Calculated properties

- monoclinic Cs$_2$F$_4$O$_2$Pu (#12): DFT (r2SCAN) Pu spin moment magnitude (with SOC) 1.53 Bohr magnetons, spin contribution to the total magnetic moment with SOC 1.87 μB per formula unit
- Pd6PtAg2 (C2/m): DFT (r2SCAN) Pd spin moment magnitude (with SOC) 0.13 Bohr magnetons, Pt spin moment magnitude (with SOC) 0.22 Bohr magnetons, spin contribution to the total magnetic moment with SOC 0.95 μB per formula unit
- cubic LuO$_6$PuRa$_2$ (#225): DFT (r2SCAN) Pu spin moment magnitude (with SOC) 2.55 Bohr magnetons
- ZnNiTe3O8 (C2): r2SCAN+U Ni spin moment magnitude (with SOC) 1.70 Bohr magnetons
- tetragonal CoGa$_2$Ta (#123): DFT (r2SCAN) Co spin moment magnitude (with SOC) 0.88 Bohr magnetons
- orthorhombic HfNiO$_4$Zn (#74): r2SCAN+U Ni spin moment magnitude (with SOC) 1.69 Bohr magnetons
- LiPt(SO4)2 (C2/m): DFT (r2SCAN) Pt spin moment magnitude (with SOC) 0.53 Bohr magnetons
- trigonal Cu$_2$MnO$_4$Sb (#164): r2SCAN+U Mn spin moment magnitude (with SOC) 3.89 Bohr magnetons, spin contribution to the total magnetic moment with SOC 4.00 μB per formula unit
- Ni5Pt6Sn (Immm): DFT (r2SCAN) Pt spin moment magnitude (with SOC) 0.27 Bohr magnetons, spin contribution to the total magnetic moment with SOC 5.73 μB per formula unit
- monoclinic BPtRh$_3$ (#12): DFT (r2SCAN) Pt spin moment magnitude (with SOC) 0.36 Bohr magnetons, spin contribution to the total magnetic moment with SOC 1.88 μB per formula unit
- tetragonal FeMnTa$_2$ (#123): DFT (r2SCAN) Fe spin moment magnitude (with SOC) 1.52 Bohr magnetons, spin contribution to the total magnetic moment with SOC 0.90 μB per formula unit
- monoclinic CoPtTi$_3$ (#11): DFT (r2SCAN) Co spin moment magnitude (with SOC) 0.96 Bohr magnetons
- tetragonal Co$_2$HfZr (#123): DFT (r2SCAN) Hf spin moment magnitude (with SOC) 0.19 Bohr magnetons, Zr spin moment magnitude (with SOC) 0.20 Bohr magnetons, Co spin moment magnitude (with SOC) 1.46 Bohr magnetons, spin contribution to the total magnetic moment with SOC 1.96 μB per formula unit
- cubic Eu$_2$O$_6$SbSc (#225): DFT (r2SCAN) Eu spin moment magnitude (with SOC) 6.85 Bohr magnetons, spin contribution to the total magnetic moment with SOC 13.96 μB per formula unit
- monoclinic Ni$_5$Rh$_6$W (#12): DFT (r2SCAN) W spin moment magnitude (with SOC) 0.18 Bohr magnetons, Rh spin moment magnitude (with SOC) 0.49 Bohr magnetons, spin contribution to the total magnetic moment with SOC 6.41 μB per formula unit
- Cu2HgBr6 (C2/c): r2SCAN+U+rVV10 Cu spin moment magnitude (with SOC) 0.46 Bohr magnetons
- rhombohedral Li$_4$Te$_8$UY$_3$ (#166): r2SCAN+rVV10 U spin moment magnitude (with SOC) 2.57 Bohr magnetons
- monoclinic Na$_2$Np$_2$S$_6$U (#12): r2SCAN+rVV10 U spin moment magnitude (with SOC) 1.94 Bohr magnetons, Np spin moment magnitude (with SOC) 3.40 Bohr magnetons, spin contribution to the total magnetic moment with SOC 9.63 μB per formula unit
- Fe2CoIr3 (Cmmm): DFT (r2SCAN) Fe spin moment magnitude (with SOC) 3.31 Bohr magnetons, Co spin moment magnitude (with SOC) 2.20 Bohr magnetons
- monoclinic CaEu$_2$IrO$_6$ (#14): DFT (r2SCAN) Eu spin moment magnitude (with SOC) 6.20 Bohr magnetons, Ir spin moment magnitude (with SOC) 0.66 Bohr magnetons, O spin moment magnitude (with SOC) 0.12 Bohr magnetons, spin contribution to the total magnetic moment with SOC 11.17 μB per formula unit
- monoclinic Mn$_2$Rb$_2$Se$_6$U (#12): r2SCAN+rVV10 Mn spin moment magnitude (with SOC) 4.15 Bohr magnetons, U spin moment magnitude (with SOC) 1.33 Bohr magnetons, spin contribution to the total magnetic moment with SOC 9.92 μB per formula unit
- tetragonal CrPt$_6$Zn (#123): DFT (r2SCAN) Cr spin moment magnitude (with SOC) 3.02 Bohr magnetons
- HfMn6GaSn5 (P-6m2): DFT (r2SCAN) Mn spin moment magnitude (with SOC) 3.47 Bohr magnetons
- monoclinic Ba$_2$CrNpS$_6$ (#12): DFT (r2SCAN) Cr spin moment magnitude (with SOC) 2.69 Bohr magnetons, Np spin moment magnitude (with SOC) 2.09 Bohr magnetons